## rock-salt lanthanum monoarsenide, (001) facet, 9.3 Å slab
DFT (PBE) results
surface energy γ: 0.6 J m⁻²

## rutile germanium(IV) oxide, (001) facet, 5.8 Å slab
DFT-LDA results
surface energy γ: 1.6 J m⁻²

## cubic CoCuAl [F-43m, No. 216], (110) facet, 5.9 Å slab
SevenNet-l3i5 (machine-learned potential) results
surface energy γ: 1.3 J m⁻²

## hexagonal ordered Hf0.5Zr0.5N [P-6m2, No. 187], (11-20) facet, 4.7 Å slab
PET-OMat-S (machine-learned potential) results
surface energy γ: 2.0 J m⁻²

## trigonal Au3AgIn [P3m1, No. 156], (11-20) facet, 9.2 Å slab
DFT (PBEsol) results
remark: doubtful: it includes the strain energy of another functional's geometry
surface energy γ: 0.8 J m⁻²

## monoclinic GaAlO3, (100) facet, 5.9 Å slab
DFT (PBE) results
surface energy γ: 0.6 J m⁻²

## TlSbPBr [R3m], (11-20) surface, 4.0 Å film
DFT-LDA results
remark: doubtful: it includes the strain energy of another functional's geometry
surface energy γ: 0.4 J m⁻²

## trigonal In3PAsSb [P3m1, No. 156], (11-20) facet, 4.3 Å slab
PET-OMAD-S (machine-learned potential) results
surface energy γ: 0.4 J m⁻²